Computed values

Within DFT (r2SCAN), hexagonal YMgAu [P$\bar{6}$2m] is found to have a shear modulus of 25 GPa and a Young's modulus of 68 GPa.

L12 YPt3 [Pm-3m] was studied in DFT (r2SCAN), where its shear modulus equals 76 GPa and its Young's modulus equals 201 GPa.

TbCu4Ga [Cmmm] was studied in DFT (r2SCAN), where its shear modulus equals 54 GPa and its Young's modulus equals 142 GPa.

Within DFT (r2SCAN), tetragonal Mg$_2$PdAg [P4/mmm] is found to have a shear modulus of 32 GPa and a Young's modulus of 84 GPa.

CsCl-type LaZn [Pm$\bar{3}$m] was studied in r²SCAN+rVV10, where its shear modulus equals 28 GPa and its Young's modulus equals 71 GPa.

Within DFT (r2SCAN), monoclinic CaOsSi$_2$ [P2$_1$/m] is found to have a shear modulus of 57 GPa and a Young's modulus of 148 GPa.

Within DFT (r2SCAN), KAuSn [I4/mmm] is found to have a shear modulus of 14 GPa and a Young's modulus of 35 GPa.

monoclinic Hg$_3$HfS$_2$Cl$_6$ [P2$_1$/c] was studied in r²SCAN+rVV10, where its shear modulus equals 12 GPa and its Young's modulus equals 31 GPa.

Within DFT (r2SCAN), orthorhombic Pd$_2$In [Pnma] is found to have a shear modulus of 37 GPa and a Young's modulus of 103 GPa.

BaY2O4 [Pnma] was studied in DFT (r2SCAN), where its shear modulus equals 64 GPa and its Young's modulus equals 163 GPa. Measurements on BaY2O4 (Pnma) find a Young's modulus of 108 GPa (orthorhombic).

Within DFT (r2SCAN), orthorhombic Hf$_3$Nb$_2$B$_6$ [Cmmm] is found to have a shear modulus of 198 GPa and a Young's modulus of 465 GPa.

CaNi2Si [P63/mmc] was studied in DFT (r2SCAN), where its shear modulus equals 43 GPa and its Young's modulus equals 112 GPa.

monoclinic BaSi$_2$O$_5$ was studied in DFT (r2SCAN), where its shear modulus equals 35 GPa and its Young's modulus equals 86 GPa.

tetragonal InBi$_2$Te [P4/mmm] was studied in r²SCAN+rVV10, where its shear modulus equals 18 GPa and its Young's modulus equals 49 GPa.

orthorhombic ScHf$_5$Si$_4$ [Amm2] was studied in DFT (r2SCAN), where its shear modulus equals 96 GPa and its Young's modulus equals 234 GPa.

tetragonal BaCu$_4$S$_4$ [I4/m] was studied in r²SCAN+rVV10, where its shear modulus equals 27 GPa and its Young's modulus equals 73 GPa.

monoclinic ZnSnO$_2$ [C2/m] was studied in DFT (r2SCAN), where its shear modulus equals 16 GPa and its Young's modulus equals 43 GPa.

orthorhombic AgAlTe$_2$ [Ibam] was studied in r²SCAN+rVV10, where its shear modulus equals 15 GPa and its Young's modulus equals 38 GPa.

trigonal Pt$_2$InTe$_3$ [P$\bar{3}$m1] was studied in r²SCAN+rVV10, where its shear modulus equals 29 GPa and its Young's modulus equals 74 GPa.

stannite-type Cu$_2$FeGeS$_4$ was studied in DFT (r2SCAN), where its shear modulus equals 34 GPa and its Young's modulus equals 90 GPa.

orthorhombic KY(TeO$_3$)$_2$ [Pnma] was studied in DFT (r2SCAN), where its shear modulus equals 22 GPa and its Young's modulus equals 53 GPa.

Hf$_2$AlN MAX phase was studied in DFT (r2SCAN), where its shear modulus equals 121 GPa and its Young's modulus equals 291 GPa.

IrGa2 [Cmcm] was studied in r²SCAN+rVV10, where its shear modulus equals 87 GPa and its Young's modulus equals 226 GPa.

orthorhombic In$_3$AsP$_2$ [Imm2] was studied in DFT (r2SCAN), where its shear modulus equals 32 GPa and its Young's modulus equals 83 GPa.

orthorhombic HfTiSb [Pnma] was studied in DFT (r2SCAN), where its shear modulus equals 60 GPa and its Young's modulus equals 155 GPa.

tetragonal ThCu$_4$Al$_8$ [I4/mmm] was studied in DFT (r2SCAN), where its shear modulus equals 62 GPa and its Young's modulus equals 157 GPa.

Within DFT (r2SCAN), La5Ni6 [Cmmm] is found to have a shear modulus of 13 GPa and a Young's modulus of 36 GPa.

hexagonal LuPdSn [P$\bar{6}$2m] was studied in DFT (r2SCAN), where its shear modulus equals 28 GPa and its Young's modulus equals 76 GPa.

Within DFT (r2SCAN), tetragonal Pd$_5$Ag$_2$Sn [I4/mmm] is found to have a shear modulus of 49 GPa and a Young's modulus of 132 GPa.

Within DFT (r2SCAN), theta-Al$_2$O$_3$ is found to have a shear modulus of 113 GPa and a Young's modulus of 287 GPa. When Al2O3 (phase not stated) is measured, the shear modulus is 162 GPa (ceramic, high purity) and the Young's modulus is 400 GPa (fiber).

orthorhombic ZrRh [Cmcm] was studied in DFT (r2SCAN), where its shear modulus equals 33 GPa and its Young's modulus equals 92 GPa.

Within DFT (r2SCAN), monoclinic TaNiOs [P2$_1$/m] is found to have a shear modulus of 81 GPa and a Young's modulus of 221 GPa.